Q: What does MACE-MPA-0 (machine-learned potential) give for Mn4Fe7RhSi4 [P-43m]?
A: The volume is 11.2 Å³/atom.